Simulation summary

## LiRhSc2 (Fm-3m, cubic)
WC results
ΔE_f: -0.54 eV/atom

## Au2AgBi (P-6m2, hexagonal)
PBEsol results
ΔE_f: 0.08 eV/atom

## hexagonal Mg2Ni (P6222, hexagonal)
TPSS results
remark: doubtful: it includes the strain energy of another functional's geometry
ΔE_f: -0.12 eV/atom
observed: formation enthalpy = -51.9 kJ/mol, or -0.179 eV/atom

## Cr5B2Si (I4/mcm)
vdW-DF results
remark: doubtful: it includes the strain energy of another functional's geometry
ΔE_f: -0.25 eV/atom

## VFeSb (F-43m, cubic)
LDA results
ΔE_f: -0.22 eV/atom

## Be3ZnS2Te2 (R3m)
MACE-MPA-0 (machine-learned potential) results
ΔE_f: -0.57 eV/atom

## ordered CoGe0.25Si0.75 (P21, monoclinic)
r2SCAN results
ΔE_f: -0.36 eV/atom

## SrCdSn2 (Amm2, orthorhombic)
PET-MAD-S 1.6 (machine-learned potential) results
ΔE_f: -0.30 eV/atom